Computed values

RuO4 adsorbed on Ru(0001) precovered with 5.9 O per nm² (1.02 nm² cell) was studied in optB88-vdW//rev-vdW-DF2 (remark: the same calculation in rev-vdW-DF2 missed its lab check on clean surfaces; a bond is so stretched that an adsorbate may be little more than its pieces; an adsorbed state may be short-lived; a ligand has nearly left the adsorbed molecule; it may split as it lands), where its E$_{ads}$ − E$_{ads}$(clean surface), positive if weaker equals 1.28 eV.